Simulation summary

[DD-PBE0 + transition-state theory with r2SCAN prefactors] oxygen vacancy (V_O) in amorphous indium gallium zinc oxide with In:Ga:Zn = 3:2:1 (remark: a learned potential made the glass; not checked against measurements): sample-to-sample standard deviation of the diffusion activation energy, charge +2, 100–400 °C = 0.24 eV